{"formula": "YScAlN3", "sg": "Imm2", "case": "at 8 GPa", "xc": "DFT (PBE)", "directionally averaged hole effective mass (harmonic mean) [m_e]": 0.387}
{"formula": "GeSi2N4", "sg": "P2_1/m, monoclinic", "case": "+1.5% biaxial strain in the (001) plane", "xc": "HSE06@PBE", "calculated direct gap Eg,dir [eV]": 5.258}
{"formula": "Al4Te2SeS", "sg": "P3m1, trigonal", "case": "+0.8% biaxial strain in the (0001) plane", "xc": "r2SCAN+D3(BJ)", "calculated direct gap Eg,dir [eV]": 1.538}
{"formula": "Sn2Si4C3Ge3", "sg": "Cm, monoclinic", "case": "-2.4% biaxial strain in the (010) plane", "xc": "r2SCAN meta-GGA", "density of states N(E) averaged over approximately EF ± 0.4 eV [states/eV per atom]": 0.087, "energy relative to the unstrained structure [meV atom⁻¹]": 16.69, "mean in-plane stress σ∥ (positive = tensile) [GPa]": -6.713}